Calculated properties

At the ωB97M-V/C-PCM//B3LYP-D4 level, the aqueous cleavage of the Ge-O bond of Ge(SiH3)3-OH (a cluster model of SiGe) by F⁻ (3 further explicit waters, etchant at 1 mol/L, associative path) (remark: this method missed its lab check) shows a G(reactant complex) − G(separated reactants) at 25 °C of 26.1 kJ mol⁻¹, a G_rel of the 1st intermediate (adduct, T = 25 °C, referenced to separated reactants) of 32.4 kJ mol⁻¹, a Gibbs free energy of the second intermediate (adduct) relative to the separated reactants at 25 °C of 68.4 kJ mol⁻¹ and a G_rel of the product complex (25 °C, reference: infinitely separated reactants) of 75.6 kJ mol⁻¹.
According to HISS, an O vacancy with added 2 F near the interface of SiO2 on relaxed Si0.5Ge0.5(001) (0.0 Å into the amorphous SiO2 from interface 1) (remark: one site in one model; shallow levels aren't counted) has a q (E_VBM ≤ EF ≤ E_CBM, Si0.5Ge0.5) of 0.00 e.
At the r²SCAN-D4/SMD//B3LYP-D4 with no outer waters level, the aqueous conversion of [Zn(C3H4N2)3(H2O)3]²⁺ (octahedral, singlet, ligand bound by 3 ring N, protonated at ring N ×3) to [Zn(C3H4N2)3(H2O)]²⁺ (tetrahedral, singlet, ligand bound by 3 ring N, protonated at ring N ×3) (balanced by liquid water; ligand, in any protonation state: imidazole) (remark: not checked against measurements) shows a standard-state Gibbs free energy change (25 °C) of -15.4 kJ mol⁻¹.
At the HSE06 on r²SCAN geometries level, an In atom (with a share of the trapped electrons; neighbours O at 2.06, 2.20, 2.27 and 2.40 Å; nearest metal Zn at 2.57 Å; 1.93 Å from the defect) at an O vacancy (charge 0; the missing O was bonded to 2 In and 2 Zn; nearest metals Zn at 1.5 Å, In at 1.9 Å, In at 2.3 Å, Zn at 2.3 Å and Zn at 3.5 Å) in amorphous InGaZnO_x (In/Ga/Zn molar ratio 3/1/1) (remark: such values missed their lab check, which had only other elements; a learned potential made the glass; it may ionize in a larger cell) shows a ¹¹⁵In C_Q of -401 MHz and a η (EFG) of 0.70.
At the DFT-PBEsol level, the band of the antisymmetric Hf-Cl stretch of Cl bonded to Hf (one mode per cell) at the reacting site after the step O-H* + O-HfCl3* → (O)2HfCl2* + HCl (earlier: HfCl4 binds at O-H and loses Cl as HCl) on amorphous InGaZnO4 surface carrying 6.9 × 10¹⁴ OH/cm² (1.2 nm² cell) (remark: one small patch, and a learned potential made the glass; the product may have lower forms) shows an average bond length for the stretching mode of 2.345 angstrom.
At the HSE06 on r²SCAN geometries level, an O atom (bonded to 1 In and 2 Ga; 2.96 Å from the defect) at an O vacancy (charge +2; the missing O was bonded to 1 In and 2 Ga; nearest metals Ga at 1.7 Å, Ga at 2.3 Å, In at 2.5 Å, Ga at 3.0 Å and Ga at 3.2 Å) in amorphous In-Ga-O with In:Ga = 1:5 (remark: such values missed their lab check; a learned potential made the glass) shows a ¹⁷O quadrupole coupling constant (C_Q) of 6.06 MHz.
According to r²SCAN+rVV10//rev-vdW-DF2, the step in which adsorbed MoO2Cl2 and adsorbed SiCl3 react to give adsorbed MoO2Cl and adsorbed SiCl4 on Si-terminated Mo5Si3(110) (remark: the same calculation in rev-vdW-DF2 missed its lab check) has a transition-state energy relative to the separately adsorbed reactants of 1.10 eV.
At the HSE06 on r²SCAN+rVV10 geometries level, a free-standing (101) film of 8 cation layers cut from polar orthorhombic (Pca21) Hf0.5Zr0.5O2 (polar axis c, Hf and Zr in alternate planes, with 3 × (O replaced by NH) on each face per 37 Å² cell) (remark: not checked against measurements; includes the effect of the field from its faces' net charge; the bare film is only metastable; it may have no barrier to the lower form; only metastable) shows an E_sub per O replaced by NH (referenced to the clean slab, NH3 consumed, H2O formed, negative if favored) of 0.864 eV.